DFT results

compound; case; theory; remark; infrared intensity (per cell, field normal to the surface) [km/mol]
amorphous SiO2 with a surface OH density of 4.1 nm⁻²; "band of the C-C stretch of CH3 bonded to C (mixed with the N-C stretch of CH3 bonded to N; the higher in wavenumber of 2 such; 2 modes per cell) at the reacting site before the step O-H* + (O)2Hf(NEtMe)2* → (O)3Hf(NEtMe)* + HNEtMe (earlier: Hf(NEtMe)4 binds at O-H and loses NEtMe as HNEtMe, then the grafted group loses NEtMe as HNEtMe to another O-H), in-plane cell area of 1.5 nm²"; r2SCAN+rVV10; "not checked against measurements; one small patch, and a learned potential made the glass"; 10